Crystal & Symmetry & System & Method & Result \\
\hline
MgPb2Ge2S5 & R3m & at the lattice parameters of MgPb2Sn2S5 & PBEsol & lowest optical phonon at the zone centre (negative if imaginary) -79.39 cm⁻¹ \\
Hf2ZrVN4 & P-6m2 & - & PBEsol & lowest optical phonon at the zone centre (negative if imaginary) 83.10 cm⁻¹; resistivity from phonons at 300 K (in the basal plane) 100.8 μΩ cm; resistivity from phonons at 300 K (along c) 37.73 μΩ cm; electron-phonon coupling constant λ 0.889; electrons' mean free path at 300 K 2.278 nm \\
BaIn2Ga2 & I4/mmm & at 4 GPa & PET-OMat-S (machine-learned potential) & lowest optical phonon at the zone centre (negative if imaginary) 56.64 cm⁻¹ \\
ordered Si0.25Ge0.75 & I-42d & - & PET-OMAD-S (machine-learned potential) & lowest optical phonon at the zone centre (negative if imaginary) 82.39 cm⁻¹ \\
IBr3 & P-1 & - & PET-OMAD-S+D3(BJ) (machine-learned potential) & lowest optical phonon at the zone centre (negative if imaginary) 39.89 cm⁻¹ \\
SrCu2Te2 & I4/mmm & +2.4% uniaxial strain along [100] & BLYP & lowest optical phonon at the zone centre (negative if imaginary) -31.04 cm⁻¹ \\
Sc2As & P4/nmm & - & PBEsol & lowest optical phonon at the zone centre (negative if imaginary) 120.7 cm⁻¹; resistivity from phonons at 300 K (in the basal plane) 26.44 μΩ cm; resistivity from phonons at 300 K (along c) 186.8 μΩ cm; electron-phonon coupling constant λ 0.277; electrons' mean free path at 300 K 4.575 nm \\
ordered Si0.5Ge0.5 & P3m1 & +4.5% biaxial strain parallel to (0001) & rVV10+SOC & lowest optical phonon at the zone centre (negative if imaginary) 55.89 cm⁻¹ \\